DFT results

crystal & symmetry & system & method & remark & result \\
\hline
zircon-type ZrSiO4 & - & P_Si–F_O center, q = -1, S = 1/2, approximately C1 symmetry & DD-PBE0 on HSE06 geometries & this charge is never the stable one & total net spin on fluorine atoms 0.06 electrons; total net spin on oxygen atoms 0.21 electrons; total net spin on phosphorus atoms 0.04 electrons; total net spin on silicon atoms 0.02 electrons; total net spin on zirconium atoms 0.67 electrons \\
wurtzite GaN & P63mc & F on N's site next to Mn on Ga's site, charge -1, spin 5/2, about C1 symmetry & PBEsol on HSE06 geometries & - & total net spin on fluorine atoms 0.07 electrons; total net spin on gallium atoms 0.20 electrons; total net spin on manganese atoms 4.33 electrons; total net spin on nitrogen atoms 0.40 electrons \\
monoclinic ZrO2 & - & F_i–Nb_Zr center, q = +1, S = 1/2, approximately C1 symmetry & HSE06 & a lower, rearranged state exists & total net spin on fluorine atoms 0.09 electrons; total net spin on niobium atoms 0.00 electrons; total net spin on oxygen atoms 0.94 electrons; total net spin on zirconium atoms -0.03 electrons \\
monoclinic Ga2O3 & - & Li_Ga–F_O center, charge +1, spin 1, on the Ga site with 4 O at a mean 1.84 Å and the O site with 3 Ga at a mean 1.91 Å, about Cs symmetry & r²SCAN on HSE06 geometries & - & total net spin on fluorine atoms 0.00 electrons; total net spin on gallium atoms -0.04 electrons; total net spin on lithium atoms -0.01 electrons; total net spin on oxygen atoms 2.05 electrons \\